Calculated properties

At the DFT-HSE06 level, Au substituting for Ge (6-fold site) in Al6Ge5 in R-3c (1 in 20) (remark: doubtful: it includes the strain energy of another functional's geometry) shows a substitutional energy of 0.19 eV. According to DFT (LDA), a sheet of tetragonal ZrOTe in P4/nmm (1L) has a CBM depth below vacuum of 4.74 eV. According to vdW-DF2, neutral interstitial N (N_i) in triclinic VNCl4 in P-1 (36-atom supercell, referenced to the pure elements) (remark: doubtful: it includes the strain energy of another functional's geometry) has a defect formation energy of 0.77 eV. According to DFT-HSE06, orthorhombic ScNi2Pt2Zn in Imm2 has an electronic density of states near the Fermi level (within about 0.4 eV) of 0.400 states/eV per atom. At the MS2 level, neutral C in an interstitial position (C_i) in tetragonal Hf2SnSb3 in P-4m2 (24-atom supercell, referenced to the pure elements) (remark: doubtful: it includes the strain energy of another functional's geometry) shows a defect formation energy of 1.51 eV. At the DFT-r2SCAN level, a Cd-on-Hg substitution (CdHg) (site 5 of 5) in monoclinic Hg5SeTe4 in Cm (1 in every 15 substituted) shows a substitutional energy of -0.71 eV. According to r2SCAN+D3(BJ)-ATM, a sheet of tetragonal Ca3Cu2O4Br2 in I4/mmm (2-layer) has a computed electronic band gap of 0.00 eV. At the SOGGA level, a neutral vacancy on the P sublattice (VP) in monoclinic K3BP2 in C2/c (supercell of 24 atoms) shows a total spin magnetic moment of the cell of 0.999 μB and a largest on-site spin moment of 0.116 μB. According to vdW-DF-C09, an In-on-Ag substitution (InAg) in tetragonal MoPd9Ag2 in P4/mmm (1 in every 4 substituted) has an electronic density of states near the Fermi level (within about 0.4 eV) of 0.930 states/eV per atom. According to r2SCAN+SOC, a (001) film of ScAs (thickness ~14 Å, Y replacing the outermost Sc atoms) has a workfunction of 3.90 eV. According to DFT-HSE06, a Mn-on-Cr substitution (MnCr) in trigonal Zr3CrAl2C2 in P3m1 (1 in every 4 substituted) has a substitutional energy of 0.28 eV. According to DFT-HSE06, the (110) tetragonal HfZrMoZn surface in P4mm (9.5 Å thin film) has an electronic density of states near the Fermi level (within about 0.2 eV) of 0.754 states/eV per atom. According to DFT (LDA), P substituting for Se in a sheet of PtTa2S4Se2 (1 in 10) (remark: doubtful: it includes the strain energy of another functional's geometry) has a substitutional energy of 0.90 eV. At the DFT-r2SCAN level, tetragonal RaMnSbF in P4/nmm (remark: not the ground state) shows an electronic density of states near the Fermi level (within about 0.2 eV) of 0.437 states/eV per atom, a spin polarisation in the vicinity of the Fermi level of -30.59 % and a largest on-site spin moment of 4.099 μB. At the DFT-HSE06 level, the (11-20) trigonal Cs3Rb3Bi2 surface in P3m1 (16.1 Å thin film) (remark: doubtful) shows a computed electronic band gap of 0.25 eV. At the SevenNet-l3i5 (machine-learned potential) level, a neutral S vacancy (site 2 of 7) in Mo3ReS7Te in Pm (24-atom cell, from the pure elements) (remark: doubtful: it includes the strain energy of another functional's geometry) shows a defect formation energy of 2.88 eV. According to DFT-PBEsol, monoclinic Co4Pt4Ni5Rh in Pm has a cell volume per atom of 12.3 Å³ per atom. According to DFT-HSE06, the (11-20) hexagonal La2AsSb surface in P6_3/mmc (4.4 Å thin film) has a computed electronic band gap of 1.18 eV. At the HSE03 level, the (11-20) trigonal Ru3RhPt2 surface in P3m1 (4.1 Å thin film) shows a computed electronic band gap of 0.00 eV. According to SG4, the (10-11) surface of V7W6 in R-3m (4.2 Å film) has a workfunction of 4.25 eV. At the DFT-r2SCAN level, a Cd-on-Zn substitution (CdZn) in stannite Cu2ZnGeS4 (1 in every 5 substituted) shows a lattice parameter a of 5.320 Å, a lattice parameter c of 10.61 Å, a mean dopant-site bond length (CN = 4) of 2.524 Å and a relative change in volume per atom of 1.359 %. At the DFT-HSE06 level, the (110) surface of MoPt2 in Immm (11.3 Å film) shows a workfunction of 5.38 eV. According to DFT-r2SCAN, the (001) monoclinic K2IrCl2Br4 surface in C2/m (11.7 Å thin film) has an electronic density of states near the Fermi level (within about 0.2 eV) of 0.439 states/eV per atom, a spin polarisation in the vicinity of the Fermi level of -90.60 % and a largest on-site spin moment of 0.581 μB. According to DFT-HSE06, S substituting for N (next to 3 Hf and 3 Sc) in Sc4Hf3TaN8 in R-3m (1 in 16) has an electronic density of states near the Fermi level (within about 0.4 eV) of 0.215 states/eV per atom. At the HSE12s level, the (10-10) hexagonal ZrTaAlC surface in P6_3mc (5.5 Å thin film) shows a computed electronic band gap of 0.00 eV. At the r2SCAN+SOC level, the (001) tetragonal CaLa4N4 surface in I4/m (10.5 Å thin film) shows a workfunction of 2.16 eV. At the DFT-HSE06 level, B substituting for Zn (site 1 of 6) in AgZn3GaS5 in P1 (1 in 12) shows a computed maximum gap around the Fermi energy of 1.722 eV, a computed ε(lowest unoccupied) − ε(highest occupied) of 0.631 eV, a total spin magnetic moment of the cell of 1 μB and a largest on-site spin moment of 0.241 μB. According to DFT (LDA), NbMnRuIr in F-43m has an electronic density of states near the Fermi level (within about 0.2 eV) of 0.488 states/eV per atom, an average Fermi velocity of 3.968 10⁵ m/s, a spin polarisation in the vicinity of the Fermi level of 30.33 % and a largest on-site spin moment of 3.466 μB. According to PET-OMat-S (machine-learned potential), orthorhombic Sc3RhGaAl2Sn2 in Amm2 has a lowest zone-centre optic mode frequency (negative when imaginary) of 92.03 cm⁻¹. At the DFT-PBEsol level, the (100) tetragonal CaRh2Si2 surface in I4/mmm (4.0 Å thin film) shows a workfunction of 4.17 eV. At the PBEsol+DMFT level, LaMnSbO6 in P312 shows a largest long-lived d-shell local moment in the paramagnetic state of 2.973 μB and a largest instantaneous d-shell moment m_inst of 3.171 μB. At the DFT-PBEsol level, a neutral vacancy on the Yb sublattice (VYb) (12-fold site) in tetragonal YbSi3 in I4/mmm (supercell of 64 atoms) (remark: doubtful) shows an electronic density of states near the Fermi level (within about 0.4 eV) of 0.778 states/eV per atom.